Computed values

Within r2SCAN, Ga4Zr2SnO12 (C2/m) is found to have a mass density of 5.58 g/cm^3, a formation energy with respect to competing phases of 48 meV atom⁻¹ and a cohesion energy of 5.69 eV per atom.
Within r2SCAN, LiCaH3 (I4/mcm) is found to have a mass density of 1.72 g/cm^3, a formation energy with respect to competing phases of 26 meV atom⁻¹ and a cohesion energy of 2.70 eV per atom.
Within r2SCAN+rVV10, zinc-blende scandium monophosphide is found to have a mass density of 2.45 g/cm^3 and a cohesion energy of 5.01 eV per atom. When ScP (Fm-3m) is measured, the density is 3.28 g/cm³ (X-ray) and the cohesive energy is 1062 kJ/mol (heats of formation).
Within r2SCAN+rVV10, rock-salt calcium monotelluride (Fm-3m) is found to have a mass density of 4.35 g/cm^3, a formation energy with respect to competing phases of -998 meV atom⁻¹ and a cohesion energy of 4.29 eV per atom. When it is measured, the density is 4.33 g/cm³ (B1) and the cohesive energy is 662 kJ/mol (heats of formation).
caesium magnesium fluoride (CsMgF3) (Pm-3m) was studied in r2SCAN, where its mass density equals 4.82 g/cm^3, its formation energy with respect to competing phases equals 48 meV atom⁻¹ and its cohesion energy equals 4.46 eV per atom.
RuIrP (Pnma) was studied in PBEsol, where its mass density equals 13.32 g/cm^3 and its Fermi-level density of states equals 0.80 per eV per atom.
CaCu5-type ThIr5 was studied in PBE, where its mass density equals 18.44 g/cm^3, its formation energy with respect to competing phases equals 33 meV atom⁻¹, its cohesion energy equals 7.58 eV per atom and its Fermi-level density of states equals 1.11 per eV per atom.
Within PBE, CsAu5Sn4 (P-3m1) is found to have a mass density of 9.62 g/cm^3, a formation energy with respect to competing phases of 63 meV atom⁻¹, a cohesion energy of 3.04 eV per atom and a Fermi-level density of states of 0.33 per eV per atom.
tribarium tungstate (Ba3WO6) (Fm-3m) was studied in r2SCAN, where its mass density equals 6.62 g/cm^3, its formation energy with respect to competing phases equals 106 meV atom⁻¹ and its cohesion energy equals 5.95 eV per atom.
Within r2SCAN, PaSbO4 (C2/c) is found to have a mass density of 7.02 g/cm^3, a formation energy with respect to competing phases of 33 meV atom⁻¹ and a cohesion energy of 6.18 eV per atom.
Within r2SCAN, trichloroborane (BCl3) (P63/m) is found to have a mass density of 1.75 g/cm^3, a formation energy with respect to competing phases of -427 meV atom⁻¹ and a cohesion energy of 3.64 eV per atom. Measurements on BCl3 (hexagonal, P63) find a density of 1.8 g/cm³ (calculated from crystal structure).
Within r2SCAN+U, Ag6Cr2O9 (Fm-3m) is found to have a mass density of 6.14 g/cm^3.
Within r2SCAN+rVV10, KZnP (P63/mmc) is found to have a mass density of 3.16 g/cm^3, a formation energy with respect to competing phases of -103 meV atom⁻¹ and a cohesion energy of 2.64 eV per atom.
distrontium stannate (Sr2SnO4) (Pbam) was studied in r2SCAN, where its mass density equals 5.73 g/cm^3, its formation energy with respect to competing phases equals 36 meV atom⁻¹ and its cohesion energy equals 5.21 eV per atom.
Ba2MgPoO6 (Fm-3m) was studied in r2SCAN+rVV10, where its mass density equals 7.11 g/cm^3, its formation energy with respect to competing phases equals -86 meV atom⁻¹ and its cohesion energy equals 4.95 eV per atom.
Within r2SCAN, LaRuP (P4/nmm) is found to have a mass density of 6.69 g/cm^3, a formation energy with respect to competing phases of 104 meV atom⁻¹, a cohesion energy of 5.65 eV per atom and a Fermi-level density of states of 0.17 per eV per atom.